{"formula": "amorphous oxide of In and Zn in the atomic ratio 1:2", "case": "In atom (bonded to 5 O; 3.93 Å from the defect) at interstitial H (charge -1; as H on metal; nearest metals Zn at 1.6 Å, In at 1.9 Å, Zn at 2.7 Å, Zn at 2.8 Å and Zn at 2.8 Å)", "xc": "r2SCAN meta-GGA", "remark": "not checked against measurements; a learned potential made the glass; the structure isn't a minimum in HSE06; usually not the lowest form at this charge; without the cell's charged background, about 0.2 eV higher per unit of positive charge; with the core hole its sign may differ", "initial-state In 1s binding-energy shift (relative to its element's mean in the defect-free film) [eV]": -0.17, "initial-state In 1s binding-energy shift (relative to the same atom without the defect) [eV]": 0.02}
{"formula": "amorphous In-Ga-Zn oxide (In:Ga:Zn = 10:1:1)", "case": "In atom (bonded to 5 O; 3.47 Å from the defect) (the higher in shift of 2 such) at interstitial H (charge -1; as a hydroxyl; nearest metals Zn at 2.5 Å, In at 2.6 Å, In at 2.6 Å, In at 3.0 Å and In at 3.3 Å)", "xc": "r2SCAN meta-GGA", "remark": "not checked against measurements; a learned potential made the glass; it may ionize in a larger cell; metals trap two of the electrons, and in HSE06 such forms are almost never as stable as charge +1; without the cell's charged background, about 0.2 eV higher per unit of positive charge; with the core hole its sign may differ", "initial-state In 1s binding-energy shift (relative to its element's mean in the defect-free film) [eV]": 0.22, "initial-state In 1s binding-energy shift (relative to the same atom without the defect) [eV]": 0.14}
{"formula": "low-density amorphous InGaZnO4 (5.24 g/cm³)", "case": "In atom (bonded to 5 O; 3.45 Å from the defect) at an O vacancy holding two H (charge +2; as one H on metal and a hydroxyl; the missing O was bonded to 2 In and 1 Ga; nearest metals Ga at 1.8 Å, In at 2.3 Å, In at 2.4 Å, Ga at 3.2 Å and In at 3.4 Å)", "xc": "r2SCAN meta-GGA", "remark": "not checked against measurements; a learned potential made the glass; without the cell's charged background, about 0.2 eV higher per unit of positive charge; with the core hole its sign may differ", "initial-state In 1s binding-energy shift (relative to its element's mean in the defect-free film) [eV]": 0.47, "initial-state In 1s binding-energy shift (relative to the same atom without the defect) [eV]": 0.19}
{"formula": "a-InGaZnO (In:Ga:Zn = 5:1:6)", "case": "In atom (bonded to 6 O; 2.71 Å from the defect) at interstitial H (charge +1; as a hydroxyl; nearest metals Zn at 2.3 Å, Zn at 2.5 Å, In at 2.5 Å, In at 2.7 Å and In at 2.9 Å)", "xc": "r2SCAN meta-GGA", "remark": "not checked against measurements; a learned potential made the glass; without the cell's charged background, about 0.2 eV higher per unit of positive charge; with the core hole its sign may differ", "initial-state In 1s binding-energy shift (relative to its element's mean in the defect-free film) [eV]": -0.34, "initial-state In 1s binding-energy shift (relative to the same atom without the defect) [eV]": 0.28}
{"formula": "amorphous-phase In2O3", "case": "In atom (bonded to 6 O; 3.43 Å from the defect) at an O vacancy (charge +2; the missing O was bonded to 4 In; nearest metals In at 2.3 Å, In at 2.5 Å, In at 2.5 Å, In at 2.6 Å and In at 3.1 Å)", "xc": "r2SCAN meta-GGA", "remark": "not checked against measurements; a learned potential made the glass; without the cell's charged background, about 0.2 eV higher per unit of positive charge; with the core hole its sign may differ", "initial-state In 1s binding-energy shift (relative to its element's mean in the defect-free film) [eV]": 0.04, "initial-state In 1s binding-energy shift (relative to the same atom without the defect) [eV]": 0.30}
{"formula": "a-InGaZnO (In:Ga:Zn = 3:1:2)", "case": "In atom (bonded to 5 O; to 6 O without the defect; 2.60 Å from the defect) at an O vacancy (charge 0; the missing O was bonded to 2 In, 1 Ga and 1 Zn; nearest metals Ga at 1.5 Å, In at 1.9 Å, Zn at 2.0 Å, In at 2.6 Å and Ga at 3.0 Å)", "xc": "r2SCAN meta-GGA", "remark": "not checked against measurements; a learned potential made the glass; with the core hole its sign may differ", "initial-state In 1s binding-energy shift (relative to its element's mean in the defect-free film) [eV]": 0.14, "initial-state In 1s binding-energy shift (relative to the same atom without the defect) [eV]": 0.08}
{"formula": "amorphous oxide of In and Ga in the atomic ratio 1:1", "case": "In atom (bonded to 5 O; 2.76 Å from the defect) at interstitial H (charge -1; as a hydroxyl; nearest metals Ga at 2.3 Å, In at 2.5 Å, In at 2.8 Å, In at 3.1 Å and In at 3.4 Å)", "xc": "r2SCAN meta-GGA", "remark": "not checked against measurements; a learned potential made the glass; metals trap two of the electrons, and in HSE06 such forms are almost never as stable as charge +1; includes a lasting rearrangement of the glass; without the cell's charged background, about 0.2 eV higher per unit of positive charge; with the core hole its sign may differ", "initial-state In 1s binding-energy shift (relative to its element's mean in the defect-free film) [eV]": 0.46, "initial-state In 1s binding-energy shift (relative to the same atom without the defect) [eV]": 0.20}
{"formula": "a-InGaZnO (In:Ga:Zn = 2:1:2)", "case": "In atom (neighbours O at 2.03, 2.06, 2.08 and 2.08 Å; nearest metal Zn at 3.03 Å), defect-free, quenched sample 4", "xc": "r2SCAN meta-GGA", "remark": "not checked against measurements; a learned potential made the glass", "initial-state In 1s binding-energy shift (relative to its element's mean in the defect-free film) [eV]": 0.15}